DFT results

Hf2Ir3Mg (110) (space group P4/mmm), film 6.7 angstroms in thickness by HSE06 => calculated band gap 0.0 eV
PdSb2Zr, (100) surface slab, film thickness ~8 Å, plane indexed on the ordered lattice, As replacing the outermost Sb atoms by HSE06 => calculated band gap 0.0 eV
Ga2Mg2S5 (space group P-3m1) by HSE06+D3 => calculated band gap 2.4 eV
AgHfZn (space group I4mm) by HSE03 => calculated band gap 0.0 eV
TiPt8 (space group I4/mmm), (100) surface, 16.6 Å film by HSE06 => calculated band gap 0.0 eV
CrMn4Nb5 (space group P4/mmm) by HSEsol => calculated band gap 0.0 eV
FeNi2Pt2Si2 (space group C2/m) by HSE06 => calculated band gap 0.0 eV
MoPtTaTi (space group I4/mmm) by HSEsol => calculated band gap 0.0 eV